Calculated properties

Within HISS, a Si_3≡C• defect near the interface of SiO₂ on the polar faces of 4H-SiC (0.8 Å into the 4H-SiC from interface 2, the C face, (000-1), of 4H-SiC against SiO2, total charge -1, reaction: C-H + H in a bond of the channel → bare C + H2) (remark: one path at one site in one model; the bonds that change differ from those named; an end point may not be fully relaxed; the reactants have a lower arrangement; the same calculation in HSE06 missed its lab check) is found to have an energy of the initial state relative to the neutral dangling bond alone, H2 in the gas and an electron at the conduction edge of 4H-SiC of 0.90 eV.
Within transition-state theory on r2SCAN+rVV10, one triplet O2 molecule in a-C:H with a hydrogen content of 36 at.% (simulation cell C₉₆H₅₄) (remark: not checked against measurements; the glass is a bond-switching model; the search can miss sites where the gas takes an electron or reacts; may hold only below about 10^5 Pa; uncertain by an order of magnitude or more; a real film may be far more permeable; in some cells a lower path may be missing, or another electronic state may be lower, or the top is approximate, as no saddle converged) is found to have a log10 permeability in mol/(m s Pa) at 25 °C (dilute-gas limit, median of 5 cells) of -37.4.
AlN in the flat-layer P6_3/mmc-type hexagonal structure (planarity imposed), 33.3% of cation sites occupied by Gd (epitaxial constraint: wurtzite-phase (0001), biaxial strain +3%, single quasirandom configuration, Al₃₂Gd₁₆N₄₈) was studied in PBEsol (remark: not checked against measurements), where its a equals 3.455 Å and its lattice parameter c equals 4.757 Å.
211 MAX phase V₂AlC (crystal structure from r2SCAN) was studied in HSE06 + Boltzmann transport with a constant relaxation time (remark: the same calculation in r2SCAN missed its lab check on Hall coefficients for a constant mean free path; a component's sign depends on the scattering that is assumed; so anisotropic that a polycrystal's value can lie far from the mean), where its ordinary Hall effect (OHE) coefficient in a weak a-axis magnetic field at 295 K (negative for electrons) equals -2.68 ×10⁻¹⁰ m³/C, its low-field ordinary Hall coefficient R_H at 295 K for B ∥ c equals 0.077 ×10⁻¹⁰ m³/C and its orientationally averaged weak-field ordinary Hall coefficient at 295 K equals -1.76 ×10⁻¹⁰ m³/C.
Within binary-encounter-Bethe (BEB) theory on Hartree-Fock orbitals with an ωB97M-V threshold, gaseous Mg(NH2)(OiPr) (name: amido(isopropoxo)magnesium) (remark: not checked against measurements) is found to have an electron-impact ionisation rate coefficient for Maxwellian electrons at kT = 2 eV of 3.9e-16 m³/s, an electron-impact ionisation rate coefficient for Maxwellian electrons at kT = 3 eV of 3e-15 m³/s, an electron-impact ionisation rate coefficient for Maxwellian electrons at kT = 5 eV of 1.9e-14 m³/s and an electron-impact ionisation rate coefficient for Maxwellian electrons at kT = 10 eV of 1e-13 m³/s.
the gas-phase reaction Al(acnac)3 → Al(acnac)2 + acnac (acnac: 4-methylamino-3-penten-2-onato) was studied in ωB97M(2)//PBE0-D3(BJ) (remark: not checked against measurements; the program warned about an electronic state), where its bond dissociation enthalpy (BDE) at 298 K equals 438.3 kJ/mol.
A Si(Ga)-Li(Zn) pair in InGaZnO₄ (P2/m) (Ga and Zn ordered in rows, charge 0, atom: O with 1 Si at 1.64 Å, 1 Ga at 1.95 Å and 1 Li at 2.19 Å, 1.6 Å from the defect) was studied in HSE06 ΔSCF on r2SCAN geometries (remark: such values missed their lab check), where its O 1s XPS chemical shift vs. the equivalent site in the defect-free crystal equals 0.37 eV and its O 1s binding energy minus its site-averaged value in the defect-free lattice equals 0.64 eV.
AlN (wurtzite), Yb content 4.17% of cation sites (zero stress, one Al₄₆Yb₂N₄₈ SQS supercell, best unconstrained minimum-energy path found for switching 48 f.u.) was studied in HSE06 on r2SCAN+rVV10 geometries (remark: 4f levels left out), where its computed VBM–CBM gap (at the transition state) equals 4.9 eV.